Task: estimate the GGA-PBEsol result for hexagonal Sn₃Rh₂RuU₃ [P6̄, hexagonal].
Answer: calculated electronic band gap 0.00 eV

Q: What does GGA-PBEsol give for Zn at the Al position (next to 4 Co and 4 Ti) in tetragonal Al₄Co₂TaTi [P4mm, tetragonal] (dopant: Zn, 12.5%)?
A: The density of electronic states g(E) within roughly 0.4 eV on either side of the Fermi level is 0.708 states/eV per atom.

Q: What does optB88-vdW give for a monoclinic TlHClBr(010) slab [Cm, monoclinic] (t_film = 10.0 Å)?
A: The calculated electronic band gap is 3.65 eV.

Task: estimate the PET-OMat-S (machine-learned potential) result for monoclinic NbHfC [Cm, monoclinic].
Answer: highest Γ-point phonon frequency of the simulation cell 623.1 cm⁻¹

Task: estimate the r²SCAN result for Cl at the Br position in vacancy-ordered double perovskite cesium tellurium bromide (1/24 substitution).
Answer: substitution energy E_sub -0.23 eV

Task: estimate the DFT-LDA result for a tetragonal ZnAg₂SiO₄(100) slab [I4̄, tetragonal] (t_film = 7.4 Å).
Answer: CBM depth below vacuum 5.77 eV

Q: What does MS-PBEl give for a cubic AlCoRuHf(110) slab [F4̄3m, cubic] (t_film = 8.6 Å) (remark: doubtful: it includes the strain energy of another functional's geometry)?
A: The surface energy γ is 2.53 J m-2.

Task: estimate the r²SCAN result for a (100) film of ScHfCu (about 8 Å thick, with Au for the outermost Cu).
Answer: magnetization M 0.11 μ_B/atom

Task: estimate the r2SCAN+D4+SOC result for an orthorhombic BiInMg₂(100) slab [Pmmn, orthorhombic] (t_film = 10.6 Å) (remark: doubtful: the cells may differ in a second way, such as a distortion that only some of them made, so their differences needn't come from the stated change).
Answer: density of electronic states g(E) within roughly 0.2 eV on either side of the Fermi level 0.430 states/eV per atom

Q: What does r²SCAN give for an orthorhombic ZnTa₂Ti₂(010) slab [Fmmm, orthorhombic] (t_film = 6.5 Å)?
A: The surface energy γ is 2.07 J m-2.

Q: What does PBEsol+DMFT give for rhombohedral FeLa₂LiO₆ [R3̄, rhombohedral] (remark: not the ground state)?
A: The max. long-lived d moment (PM state) is 2.829 μB and the largest instantaneous d-electron local moment is 3.097 μB.

Task: estimate the r²SCAN result for a neutral Fe vacancy in FePt3 [P63/mmc] (24-atom cell).
Answer: mean outward displacement of first-shell atoms from the defect site -0.007 Å and maximum host-atom displacement 0.028 Å

Task: estimate the r2SCAN+D4 result for Br at the O position in tetragonal Cu₂BaO₂ [I4₁/amd, tetragonal] (1/12 substitution).
Answer: substitution energy E_sub 3.03 eV

Task: estimate the EAM (force field) result for tetragonal Cu₅Au₄Pt [P4/mmm, tetragonal].
Answer: bulk modulus K 139 GPa

Task: estimate the r2SCAN+rVV10 result for monoclinic AlGaS₂Se [Cm, monoclinic].
Answer: calculated minimum direct band gap 2.494 eV

Task: estimate the r2SCAN+D4+SOC result for a trigonal Ag₂Au₇(0001) slab [P3̄1m, trigonal] (t_film = 14.2 Å).
Answer: density of electronic states g(E) within roughly 0.2 eV on either side of the Fermi level 0.278 states/eV per atom

Q: What does r²SCAN give for a neutral Mn vacancy defect in orthorhombic Au₃PdMn₂ [Cmmm, orthorhombic] (supercell of 36 atoms)?
A: The mean outward displacement of first-shell atoms from the defect site is -0.026 Å and the maximum host-atom displacement is 0.075 Å.

Task: estimate the mBEEF result for a neutral Ga vacancy defect (site 1 of 2) in trigonal AlGa₂BP₄ [P3m1, trigonal] (supercell of 32 atoms) (remark: doubtful: the moment doesn't fit the electron count, so bands are partly filled on this k-mesh).
Answer: net μ_spin per cell 1.186 μB and largest atomic spin magnetic moment 0.374 μB

Task: estimate the SevenNet-0 (machine-learned potential) result for the neutral H interstitial in hexagonal ditantalum nitride [P3̄1m, trigonal] (supercell of 27 atoms, under nitrogen-rich conditions).
Answer: energy of formation 0.64 eV

Task: estimate the r²SCAN result for the (10-10) surface of Ni3Au2CuSn6 [P-31m] (18.3 Å film).
Answer: work function φ 4.61 eV

Task: estimate the GGA-PBEsol result for an orthorhombic MgSrH₄(010) slab [Cmc2₁, orthorhombic] (t_film = 6.6 Å).
Answer: CBM depth below vacuum 2.57 eV

Q: What does HISS give for a neutral Ga-on-Zn antisite in ScZnGa5 [P4/mmm] (28-atom cell)?
A: The density of electronic states g(E) within roughly 0.4 eV on either side of the Fermi level is 0.290 states/eV per atom.

Q: What does HISS give for a (100) slab of BiHfMg (t_film ≈ 11 Å, surface ∥ parent {110}_tet, Hg replacing the outermost Mg)?
A: The density of electronic states g(E) within roughly 0.2 eV on either side of the Fermi level is 0.280 states/eV per atom.

Q: What does GGA-PBEsol give for a (100) slab of Ni₄Co₄Mn (film thickness ~11 Å, plane indexed on the ordered lattice, Pt replacing the outermost Ni atoms)?
A: The mean nearest-neighbor separation is 2.398 Å, the out-of-plane distance between the outermost atoms is 10.19 Å and the first-neighbor distance from a substitutional site to the film's host atoms is 2.416 Å.